Simulation summary

rhombohedral SnCdS$_{2}$ (R$\bar{3}$m, no. 166), constrained to the PbCdS$_{2}$ lattice
functional: WC
computed E$_{g}$ (direct): 0.653 eV

BaPI (Cc), -2.4% biaxial strain in the (100) plane
functional: PBEsol
computed E$_{g}$ (direct): 0.213 eV

trigonal Mg$_{2}$SSe (P3m1, no. 156)
functional: TPSS
computed E$_{g}$ (direct): 2.908 eV

trigonal W$_{2}$Mo$_{2}$Se$_{7}$Te (P3m1, no. 156), (0001) plane strained biaxially by -4.5%
functional: LDA
computed E$_{g}$ (direct): 0.895 eV

cubic dirubidium sulfide
functional: GW (G0W0@PBE)
computed E$_{g}$ (direct): 3.843 eV

aluminium nitride, (11$\bar{2}$0) plane strained biaxially by -1.5%
functional: GW (G0W0@PBE)
computed E$_{g}$ (direct): 5.769 eV
experiment: unstrained AlN (wurtzite, P63mc): band gap = 6.2 eV (298 K)

Cs4SnGeCl12 (R-3m)
functional: HSE06
computed E$_{g}$ (direct): 3.708 eV

monoclinic Al$_{8}$P$_{3}$As$_{5}$ (Pm, no. 6), -3.6% [001] uniaxial strain
functional: LDA
computed E$_{g}$ (direct): 1.071 eV

trigonal HfZrGeO$_{6}$ (P3m1, no. 156)
functional: PBE
computed E$_{g}$ (direct): 2.299 eV

orthorhombic SnGeSi$_{2}$O$_{8}$ (Immm, no. 71), +4.5% shear, axes [001] and [100]
functional: PBEsol
computed E$_{g}$ (direct): 2.426 eV

Hf2GeO6 (P-3m1)
functional: PBE
computed E$_{g}$ (direct): 2.337 eV

orthorhombic GeSiO$_{4}$ (Cmmm, no. 65), (001) plane strained biaxially by +2%
functional: GW (G0W0@PBEsol)
computed E$_{g}$ (direct): 5.265 eV